At the rev-vdW-DF2 level, NiCl2 on a NiSi(010) surface terminated by both Ni and Si atoms (indexed with b < a < c) (remark: some starts fell apart, so it may be short-lived) shows a shortest Ni–Si bond length between adsorbate and surface of 2.24 angstrom, a shortest bond from adsorbate Ni to surface Ni of 2.51 angstrom, a shortest Cl–Si bond length between adsorbate and surface of 2.19 angstrom, a shortest Cl–Ni bond length between adsorbate and surface of 2.29 angstrom and a longest intra-adsorbate Ni-Cl bond length of 2.58 angstrom.